First-principles data

* (110)-oriented PtTiSi surface (F-43m, cubic), 8.3 Å thick film: PET-MAD-S 1.6 (machine-learned potential) surface formation energy 2.2 J m⁻²
* (010)-oriented TaTi surface (Cmmm, orthorhombic), 9.3 Å thick film: PBEsol (remark: doubtful: it includes the strain energy of another functional's geometry) surface formation energy 2.3 J m⁻²
* (001)-oriented HgGa surface (P2_13, cubic), 11.4 Å thick film: PBE surface formation energy 0.1 J m⁻²
* (110)-oriented Al4Ni3Pt surface (P4/mmm, tetragonal), 8.2 Å thick film: LDA (remark: doubtful: it includes the strain energy of another functional's geometry) surface formation energy 1.9 J m⁻²